First-principles data

We ran HSE06 ΔSCF on r2SCAN+rVV10 geometries on a surface O atom (bonded to Si, and to B of the adsorbate; 0.9 Å below the adsorbate-free surface's top heavy atom) beside reacted BCl3 (split into BCl2 (on O) and Cl (on Si)) on dried amorphous SiO2, with strained, exposed Si and 1.4 free OH per nm² (coverage 0.69 per nm²) (remark: its lab check passed, but had no case like this; one small patch, and a learned potential made the glass; the surface is metastable, as it has a lower form; other products may be lower) and found that its O 1s core-electron binding energy (CEBE) from the adsorbate-free substrate's vacuum level on a scale anchored to one measured line is 538.65 eV and its ΔBE(O 1s) vs. the substrate peak is 0.49 eV.